Calculated properties

DFT-PBE predicts that an In-for-Cd substitution (In_Cd) (site 2 of 3) in trigonal Mg3Cd3SeTe5 [#156] (11.1% In) has a unit-cell parameter a of 4.597 Å, a unit-cell parameter c of 22.58 Å, a doped-site bond distance d_avg, averaged over the 4 nearest neighbours of 2.974 Å and a lattice volume change on a per-atom basis of 1.014 %. DFT-PBEsol predicts that SnGeTi2O8 [Pmmm] (remark: doubtful: the cell and its end members may not have kept one structure) has an energy relative to the composition-weighted average of GeTiO4 and SnTiO4 in their Pmmm forms of 14.72 meV per atom. DFT-PBEsol gives the (001) face of orthorhombic iron diantimonide (FeSb2) [#58] (4.7 Å film) (remark: doubtful) an avg. NN distance r_NN of 2.323 Å, a film thickness (nucleus to nucleus) of 2.994 Å and a minimum nearest-neighbour distance of 1.940 Å. DFT-PBEsol predicts that the (001) ε-dititanium nitride surface (4.5 Å film) has an electron work function of 3.52 eV. r2SCAN+D3(BJ)-ATM predicts that trigonal In2TeS [#156] has a G_VRH of 13.76 GPa, a polycrystalline Young's modulus (Hill) of 34.78 GPa, an elastic constant C11 of 64.81 GPa, an elastic constant C12 of 20.99 GPa, an elastic constant C13 of 11.11 GPa and an elastic constant C33 of 27.76 GPa. WC gives the (110) cubic ZrPtGe surface [#216] (8.7 Å film) (remark: doubtful: it includes the strain energy of another functional's geometry) a surface energy σ of 2.20 J/m². PBEsol+D3 predicts that a neutral Sb vacancy in PbSb2O6-type SrSb2O6 [P-31m] (27-atom cell, from the pure elements) has an E_f of 12.80 eV. DFT-PBE predicts that the (100) rutile-type silica surface (6.4 Å film) has an ionization potential (IP) of 8.73 eV. When SiO2 (amorphous) is measured, the ionisation energy is 9.4 eV. PET-OMat-S (machine-learned potential) gives the (100) orthorhombic Ga2Al3P2As3 surface [#44] (8.0 Å film) a surface energy σ of 0.71 J/m². DFT-PBEsol predicts that the (10-10) surface of Pb3SeTe2 [P-3m1] (7.8 Å film) has an electron affinity (EA) of 4.14 eV. DFT-r2SCAN predicts that monoclinic GaAlIn3Sb5 [#8] has an E_f of -0.24 eV per atom. PET-OMat-S+D3(BJ) (machine-learned potential) gives the (11-20) face of trigonal magnesium silicon nitride (MgSiN2) [#156] (7.7 Å film) a surface energy σ of 1.36 J/m². DFT-PBE predicts that an atomically thin sheet of Al5GaSe6 has an avg. NN distance r_NN of 2.467 Å, a geometric thickness (center to center of the outermost atoms) of 4.897 Å, a unit-cell parameter a of 6.551 Å and an average distance from Al to its 4 nearest neighbors of 2.494 Å. DFT-PBE predicts that cubic La4Mg3Zn [#229] has an E_f of -0.15 eV per atom. MACE-MPA-0 (machine-learned potential) gives rhombohedral ScBiAlGaO6 [#146] an atomic volume of 11.3 Å3/atom. DFT-PBE gives the (110) surface of MoNiSi [F-43m] (4.0 Å film) an electron work function of 4.60 eV. BLYP gives the (110) surface of anatase HfO2 [I41/amd] (4.2 Å film) an ionization potential (IP) of 4.93 eV. RPBE gives monoclinic Zr5Al2C3 [#12] a density of electronic states g(E) within roughly 0.4 eV on either side of the Fermi level of 0.340 states/eV per atom. DFT-PBE predicts that orthorhombic W2FeB2 [#71] has a unit-cell parameter a of 3.170 Å, a cell length b of 4.589 Å, a unit-cell parameter c of 7.139 Å, a mass per unit volume of 14.24 g/cm^3, an avg. NN distance r_NN of 2.104 Å and a minimum nearest-neighbour distance of 1.874 Å. MACE-MPA-0+D3(BJ) (machine-learned potential) gives ilmenite sodium niobate a G_VRH of 38.89 GPa, a polycrystalline Young's modulus (Hill) of 99.60 GPa, an elastic constant C11 of 180.0 GPa, an elastic constant C12 of 80.60 GPa, an elastic constant C13 of 28.93 GPa and an elastic constant C33 of 97.27 GPa. optB88-vdW predicts that the neutral Pt self-interstitial (Pt_i) in trigonal TaPtSe4 [#164] (24-atom cell, from the pure elements) (remark: doubtful: it includes the strain energy of another functional's geometry) has an E_f of 1.32 eV. LDA (VWN) predicts that the (110) L10 iron platinum surface (11.4 Å film) has a density of electronic states g(E) within roughly 0.2 eV on either side of the Fermi level of 0.870 states/eV per atom and a highest spin moment of any atom of 3.050 Bohr magnetons. DFT-PBEsol predicts that orthorhombic Hg4SeTeS2 [#25] has a computed band gap of 0.00 eV. PET-OMat-S (machine-learned potential) predicts that the (10-10) trigonal Hf2NbN3 surface [#164] (11.0 Å film) has a surface energy σ of 2.13 J/m². DFT-r2SCAN gives the (11-20) surface of ZrTi2NbN4 [R3m] (4.6 Å film) an electron work function of 3.19 eV. DFT-PBE predicts that the (100) orthorhombic Ga2AlAsSb2 surface [#44] (4.3 Å film) has an avg. NN distance r_NN of 2.548 Å, a film thickness (nucleus to nucleus) of 3.730 Å and a minimum nearest-neighbour distance of 2.418 Å. DFT-HSE06 gives the (0001) surface of beta-MoSi2 [P6222] (6.6 Å film) an electron work function of 4.20 eV. Experimentally, MoSi2 (I4/mmm) has a work function of 4.5 eV (approximate mid-value of reported values). r2SCAN+SOC gives the (001) orthorhombic PdSn surface (6.3 Å film) an electron work function of 4.35 eV. DFT-r2SCAN predicts that cubic HfSc3N4 [#221] has an atomic volume of 11.4 Å3/atom. DFT-PBE predicts that rhombohedral InAlSbBi [#160] has an E_f of -0.05 eV per atom. LAK predicts that the (101) tetragonal Ir2ZnB2 surface [#139] (8.6 Å film) (remark: doubtful: it includes the strain energy of another functional's geometry) has a surface energy σ of 1.88 J/m². DFT (LDA) predicts that hexagonal MnCoP [#189] has a highest spin moment of any atom of 2.355 Bohr magnetons.